DFT results

Formula; Space group; Theory; Refractive index anisotropy (Δn); Real part of the refractive index
Ra2LuTaO6; R-3m; PBE0, of the electrons alone, at long wavelengths; 0.022; 2.037